According to GGA-PBEsol, Cd₃PbSe₃Te (Pmm2, no. 25) (+1.5% isotropic strain within the (010) plane) (remark: without LO-TO splitting) has a highest zone-center phonon frequency of 174 cm⁻¹.
At the GGA-PBEsol level, Y2In2S (R-3m) (-1% biaxial strain in the (0001) plane) shows a calculated band gap of 0.0 eV.